compound	space group	theory	result
BaSr3Co2Pd2N2	#69	r²SCAN	lowest optical-branch frequency at the BZ center (negative for an imaginary mode) -32.39 cm^-1
Fe4AsP3Te4	#1	MACE-MPA-0 (machine-learned potential)	arithmetic mean of the Voigt and Reuss shear moduli 74.86 GPa; E_Hill 163.7 GPa; maximum phonon frequency at Γ (simulation cell) 315.0 cm^-1; enthalpy of mixing ΔH_mix from the P21/c end members FePTe and FeAsTe 2.817 meV atom⁻¹; VRH Poisson's ratio 0.093; longitudinal wave speed c_L in a polycrystal 4.719 km s⁻¹